r2SCAN with HSE06 band edges + a hydrogenic model with r2SCAN's band mass gives C(Ga) in corundum-type Ga2O3 (remark: the host's gap may be too narrow; this method missed its lab check) a transition level above valence band (+1/0) of 4.62 eV and a transition level below conduction band (+1/0) of 0.02 eV.
r2SCAN+rVV10 predicts that substitutional defect Sn_Mo in an unsupported 2H-MoSe2 sheet one monolayer thick (remark: such values missed their lab check) has a transition level above valence band (+1/0) of 0.17 eV, a transition level below conduction band (+1/0) of 1.40 eV, a transition level relative to the vacuum level (+1/0) of -5.41 eV, a transition level above valence band (0/-1) of 0.90 eV, a transition level below conduction band (0/-1) of 0.67 eV and a transition level relative to the vacuum level (0/-1) of -4.68 eV.
DD-r2SCAN predicts that V(N) in GaN (gallium nitride) (ground-state configuration in each charge state) (remark: not checked against measurements) has a transition level above valence band (+1/0) of 3.32 eV, a pressure coefficient of the transition level's height above the valence band (+1/0) of -5 meV/GPa and a pressure coefficient of the transition level's depth below the conduction band (+1/0) of 42 meV/GPa.
r2SCAN with HSE06 band edges gives Mo(Zn) in ZnO (zinc oxide) (remark: less sure for a partly filled d or f shell; an unsure finite-size correction; the host's gap may be too narrow) a transition level above valence band (+4/+3) of 0.48 eV, a transition level below conduction band (+4/+3) of 2.06 eV, a transition level above valence band (+3/+2) of 1.31 eV and a transition level below conduction band (+3/+2) of 1.23 eV.
rev-vdW-DF2 predicts that a vacancy on an outer site of N in free-standing monolayer MoSi2N4 (remark: such values missed their lab check) has a transition level above valence band (+1/0) of 0.25 eV, a transition level below conduction band (+1/0) of 1.51 eV, a transition level relative to the vacuum level (+1/0) of -5.33 eV, a transition level above valence band (0/-1) of 1.07 eV, a transition level below conduction band (0/-1) of 0.69 eV and a transition level relative to the vacuum level (0/-1) of -4.51 eV.
G0W0 from r2SCAN + r2SCAN+rVV10 relaxation energies gives interstitial P in monoclinic As2Se3 [P21/c] (remark: a lower state may be missing; not converged with the cell's size; not checked against measurements) a transition level above valence band (+3/+1) of 0.37 eV.
r2SCAN with HSE06 band edges gives C(O) in baddeleyite (ZrO2) (Wyckoff position 4e, coordinated by 3 Zr and 1 O at an average distance of 2.21 Å) (remark: an unsure finite-size correction; the host's gap may be too narrow) a transition level above valence band (+6/+4) of 2.25 eV, a transition level below conduction band (+6/+4) of 2.96 eV, a transition level above valence band (+4/+3) of 2.39 eV and a transition level below conduction band (+4/+3) of 2.82 eV.
DFT-HSE06 predicts that Zn(i) in Si (total spin moment of 0 μB in the +2 charge state and 1 μB in the +1 charge state) has a transition level above valence band (+2/+1) of 0.32 eV and a transition level below conduction band (+2/+1) of 0.82 eV.
DFT-HSE06 predicts that K(Si) in 4H-SiC [P63mc] (lattice site of multiplicity 2 and Wyckoff letter a, bonded to 4 C, bond lengths averaging 1.88 Å) (remark: the host's gap may be too narrow) has a transition level above valence band (-2/-3) of 2.44 eV and a transition level below conduction band (-2/-3) of 0.70 eV.
HISS gives S on O's site next to a vacancy of O in α-quartz SiO2 [P3221] (net spin 1 μB at charge +1 and 0 μB at charge 0, in a metastable form at charge 0) (remark: one charge is never the lowest (negative U); this method missed its lab check) a transition level above valence band (+1/0) of 5.70 eV and a transition level below conduction band (+1/0) of 3.27 eV.
r2SCAN+rVV10+SOC predicts that C on S's site beside a vacancy of S across the layer in free-standing monolayer 2H-WS2 (remark: such values missed their lab check) has a transition level above valence band (0/-1) of 1.51 eV, a transition level below conduction band (0/-1) of 0.20 eV and a transition level relative to the vacuum level (0/-1) of -4.21 eV.
DFT-HSE06 predicts that Sn(Y) in cubic Y2O3 (lattice site of multiplicity 8 and Wyckoff letter a, bonded to 6 O, bond lengths averaging 2.28 Å) (remark: the host's gap may be too narrow; this method missed its lab check) has a transition level above valence band (+1/-1) of 4.00 eV and a transition level below conduction band (+1/-1) of 1.66 eV.